Computed values

Ta0.722V0.278Si2 [P6222], random alloy
functional: DFT (r2SCAN)
V/N: 13.9 A^3/atom

CuCdGaS3 [Cm], N on S's site, site 2a at 0.15 0 0.87, in the growth that favours it most
functional: r2SCAN with HSE06 band edges
remark: further charges may be stable
formation energy with the Fermi level at midgap: 1.81 eV

Ni3Te2Se4 [No. 12], (201) face, Te termination above Ni
functional: DFT (r2SCAN)
vacuum work function: 4.98 eV

CsBrF [I4/mmm], (001) surface, ending in F over Cs, from the bulk band edges
functional: r2SCAN+rVV10
ionization energy: 5.44 eV

V3B2 [No. 127], (201) face, B termination above V
functional: DFT (r2SCAN)
E_surf: 3.49 J/m^2

Mg2Cd3TeS4 [I-4m2], (001) surface, ending in half a plane of Te over Cd
functional: r2SCAN+rVV10
outward relaxation of surface Te atoms relative to the slab center: 0.26 Å

Sr2Sc2B4O11 [No. 2], nitrogen substitutional on oxygen (N(O)), site 1a at 0 0 0
functional: r2SCAN with HSE06 band edges
remark: further charges may be stable
300 K emission peak width (FWHM) for capture of a CBM electron by the 0 charge state: 0.86 eV

Sb2OSeS [No. 12]
functional: hybrid DFT (HSE06)
calculated electronic band gap of a single layer: 2.47 eV

T-yttrium tantalate [No. 88], interstitial yttrium (Y(i))
functional: r2SCAN with HSE06 band edges
remark: further charges may be stable
zero-phonon energy for hole capture at a centre of charge +2: 3.99 eV
relaxation energy E_rel (hole capture, initial charge +2): 0.62 eV
average vibrational quantum for hole capture by a center of charge +2: 63 meV
classical activation barrier to radiationless hole capture at a centre of charge +2: 4.58 eV
PL peak position for radiative hole capture by the +2 charge state: 3.37 eV
luminescence band width at 300 K for capture of a hole by the defect with charge +2: 0.51 eV

zircon (ZrSiO4), nitrogen substitutional on oxygen complexed with an aluminum substitutional on silicon (N(O)–Al(Si))
functional: PBE0
remark: Al_Si–N_O(+6) has rearranged away from the named sites; Al_Si–N_O(+6) may not be converged; Al_Si–N_O(+4) has rearranged away from the named sites
ε(6+/4+) − E_v: 1.33 eV

ZnGeAsP [No. 160], (10-11) face, a half layer of Ge termination above P
functional: DFT (r2SCAN)
vacuum work function: 4.62 eV

low quartz (silica), missing oxygen atom complexed with a magnesium substitutional on silicon (v(O)–Mg(Si))
functional: hybrid DFT (HSE06)
E_bind for (Mg(Si)-v(O))^+ from Mg(Si)^- + v(O)^2+ (positive = bound): 4.18 eV
E_bind for (Mg(Si)-v(O))^- from Mg(Si)^- + v(O)^0 (positive = bound): 2.82 eV
E_bind for (Mg(Si)-v(O))^2- from Mg(Si)^2- + v(O)^0 (positive = bound): 0.57 eV

Zn2BaO3 [No. 71], missing barium atom (v(Ba)), in the growth that favours it most
functional: r2SCAN with HSE06 band edges
charge-state 0 formation energy (E_F at the VB maximum): 3.44 eV
charge-state -2 formation energy (E_F at the VB maximum): 3.74 eV

π-phase Al9FeMg3Si5, (10-10) face, Mg termination above Al
functional: DFT (r2SCAN)
outward relaxation of surface Mg atoms relative to the slab center: -0.12 Å

L12 PdNi3 [No. 221], (110) face, a half layer of Ni termination above NiPd
functional: DFT (r2SCAN)
sphere-integrated magnetic moment of the topmost nickel atoms: 0.96 μB
sphere-integrated magnetic moment of the topmost palladium atoms: 0.28 μB

SrZrF6 [Cmme], interstitial Zr
functional: hybrid DFT (HSE06)
remark: further charges may be stable
ε(4+/3+) − E_v: 4.46 eV
E_c − ε(4+/3+): 4.26 eV
ε(3+/2+) − E_v: 5.24 eV
E_c − ε(3+/2+): 3.48 eV
ε(2+/+) − E_v: 7.25 eV
E_c − ε(2+/+): 1.47 eV